DFT results

Crystal & Case & Method & Remark & Direct multiphonon capture cross-section at 300 K (hole capture at charge 0) [cm²] \\
\hline
hexagonal GeO$_{2}$ & Hf-on-Ge substitution ($\mathrm{Hf_{Ge}}$), μ$_{tot}$(q = +1) = 1 μB, μ$_{tot}$(q = 0) = 0 μB & DD-r2SCAN + one-dimensional multiphonon theory with HSE06 coupling & the carrier changes its orbital on the way; from an extrapolated curve; near or past the s-wave limit, so it only shows fast capture; such values missed their lab check badly, and real capture can be far faster & 1.2e-14 \\